LaCo4B4 (P42/n): theory against experiment

Lattice constant c. Calculations give 3.765 Å with r2SCAN and 3.797 Å with PBE. Experiment gives 3.811 Å (298 K).

Lattice constant a. Calculations give 7.09 Å with r2SCAN and 7.115 Å with PBE. Measurements give 7.151 Å (298 K).